DFT results

Ni2Si (Pnma), F on Si's site by LAK + defect scattering theory (remark: not checked against measurements) => Tr(Δρ_0)/(3c) (c → 0) 27.9 μΩ cm per at.%
InGaZnO4 in a low-density amorphous state at 5.53 g/cm³, O atom (bonded to 1 Ga and 3 Zn at 1.91 to 2.19 Å), quenched sample no. 5, free of defects by LAK on r²SCAN geometries (remark: such values missed their lab check; a learned potential made the glass) => ¹⁷O QCC (C_Q) 4.02 MHz
adsorbate-free Cu(111), I atom (in ISi; bonded to Si) of reacted SiI4 (split into ISi (on Cu) and 3 × I (on Cu)), 1.14 nm⁻² coverage by r²SCAN+rVV10 (remark: other products may be lower) => d(I–Si) 2.44 Å, height relative to the topmost heavy atom of the surface before adsorption 4.1 Å
Gd,Nb-codoped polar orthorhombic ZrO2 (Pca2₁) with 3.12% Gd and 3.12% Nb on the cation sites, zero stress, one Zr30GdNbO64 special quasirandom structure (SQS) by DFT (LDA) => tr(ε^S)/3 (static, relative) 25.0, static dielectric constant along the long a axis at fixed strain 21.7, static dielectric tensor component ε_22 at constant strain 27.4, static relative permittivity ε_r along the polar c-axis at constant strain 26.1